First-principles data

Compound & Space group & Method & Result \\
\hline
MgV2O6 (magnesium metavanadate) & Amm2, no. 38 & r²SCAN & C11 216 GPa; C12 30.2 GPa; C13 24.4 GPa; C22 138 GPa; C23 51.5 GPa; C33 79.4 GPa \\
Nd3GaO6 & Cmc21, no. 36 & r²SCAN & C11 224 GPa; C12 82.1 GPa; C13 93.4 GPa; C22 218 GPa; C23 93.5 GPa; C33 262 GPa \\
ScGa7N8 & Cm & r²SCAN & C44 95.1 GPa; C55 85.1 GPa; C66 86.1 GPa; C15 -1.3 GPa; C25 2.7 GPa; C35 -0.7 GPa \\
LiNbO3-type LiUO3 & - & r2SCAN+U and HSE06 & C11 175 GPa; C12 55.9 GPa; C13 58.0 GPa; C33 142 GPa; C44 73.6 GPa; C14 -19.7 GPa \\
AgAlTeS & Cc, no. 9 & r2SCAN+rVV10 and r2SCAN & C44 27.5 GPa; C55 24.6 GPa; C66 13.4 GPa; C15 -4.6 GPa; C25 2.6 GPa; C35 -2.5 GPa \\
Ba3SiO5 (tribarium silicate) & P-43m, no. 215 & r²SCAN & C11 114 GPa; C12 65.4 GPa; C44 37.3 GPa \\
Cu2InAlSe4 & I-4 & r²SCAN & C11 88.2 GPa; C12 54.2 GPa; C13 56.0 GPa; C33 88.7 GPa; C44 37.0 GPa; C66 36.4 GPa \\
ordered BaZr0.5Ti0.5N2 & P4mm, no. 99 & r²SCAN & C11 175 GPa; C12 122 GPa; C13 71.9 GPa; C33 127 GPa; C44 36.6 GPa; C66 114 GPa \\